Calculated properties

* OH-terminated α-cristobalite SiO2(101) with 4.9 single Si-OH groups per nm², band of the bend of OH bonded to Si (mixed with the Si-O stretch of OH bonded to Si; motion of the slab's own bonds; one mode per cell) at the reacting site before the step O-H* + Si(nPr)Cl3 → O-Si(nPr)Cl2* + HCl, A_cell = 1.6 nm²: rev-vdW-DF2 (remark: such values missed their lab check in r2SCAN+rVV10) harmonic frequency ω 976 cm^-1
* amorphous In-Ga mixed oxide with a molar In-to-Ga ratio of 1:1, O atom (neighbours Ga at 1.88 Å (which has 4 O), In at 2.08 Å (4 O), In at 2.13 Å (4 O); 2.35 Å from the defect) at an O vacancy (charge 0; the missing O was bonded to 3 In and 1 Ga; nearest metals In at 1.6 Å, In at 2.0 Å, Ga at 2.4 Å, In at 2.4 Å and In at 3.7 Å): r²SCAN (remark: such values missed their lab check; a learned potential made the glass) C_Q(¹⁷O) 5.86 MHz, asymmetry parameter η of the electric field gradient tensor 0.21
* fluorinated monoclinic HfO2(001) with 7.6 × 10¹⁴ bridging F atoms/cm², surface Hf atom (bonded to 4 O and 2 F, and to F of the adsorbate; 0.8 Å below the adsorbate-free surface's top heavy atom) beside reacted NF3 (split into NO (with O from the slab, with no bond to the surface) and 3 × F (on Hf)), areal coverage of 0.95 per square nanometer: HSE06 ΔSCF on r2SCAN+rVV10 geometries (remark: its lab check passed, but had no case like this; one of several forms of this termination; the surface is metastable, as it has a lower form; its calibration, in a metal, may not carry over; other products may be lower; less sure for a transition metal in a compound) Hf 4f7/2 core ionization energy (relative to the vacuum level of the surface with no adsorbate, calibrated using one experimental peak) 22.64 eV
* amorphous Ga-Zn oxide (Ga:Zn = 1:5), Zn atom (bonded to 4 O at 1.88 to 2.14 Å), defect-free, quenched sample 3: LAK on r2SCAN geometries (remark: such values missed their lab check; a learned potential made the glass) ⁶⁷Zn NMR quadrupolar coupling parameter C_Q 27.9 MHz
* Mg_Si at the CoSi2(111)/β-Si3N4(0001) coincidence interface (Si-terminated CoSi2), on the most strongly compressed Si site, 0.49 nm²/solute, 4:1 matched surface cells, rotated 0°, Si3N4 strained by -1.2%/-1.2%: r²SCAN (remark: not checked against measurements; an idealized interface, with no sites tried inside the Si3N4; depends on the coverage, as the cell is narrow) E_seg vs. substitutional solute in bulk CoSi2 (E_seg < 0: segregation favored) -0.03 eV
* gaseous WHF2, name: difluorohydridotungsten: binary-encounter-Bethe (BEB) theory on G0W0 levels//ωB97X-D3(BJ) (remark: not checked against measurements; a ground state's spin is unsure) total ionization cross section at an incident electron energy of 10 eV 0.148 Å², total ionization cross section at an incident electron energy of 12 eV 0.533 Å², total ionization cross section at an incident electron energy of 15 eV 1.26 Å², total ionization cross section at an incident electron energy of 20 eV 2.92 Å², total ionization cross section at an incident electron energy of 30 eV 5.30 Å², total ionization cross section at an incident electron energy of 50 eV 7.29 Å²
* monoclinic ZrO2, zirconium-site iridium, charge +1, spin 1, about C1 symmetry, nucleus: Zr with 7 O at 2.04 to 2.39 Å, 3.37 Å from the atom with the most spin: DD-PBE0 on HSE06 geometries (remark: hardly checked against measurements for such a metal; the ground state is unsure; the isotropic part is numerically unsure by about 3 MHz; the isotropic part lacks core polarization) a_iso(⁹¹Zr) -8.58 MHz
* diamond (C), gold on a lattice site, charge -1, spin 1, about C3v symmetry, nucleus: C with 3 C at 1.48 to 1.49 Å and 1 Au at 1.89 Å, 1.89 Å from the atom with the most spin: HSE06 smallest-magnitude principal value of the ¹³C hyperfine tensor -3.36 MHz, middle principal component of the carbon-13 HFC tensor (ordered by magnitude) -3.36 MHz, largest-magnitude principal component of the carbon-13 HFC tensor -7.08 MHz, core-polarization contribution to the ¹³C isotropic hyperfine coupling constant 0.45 MHz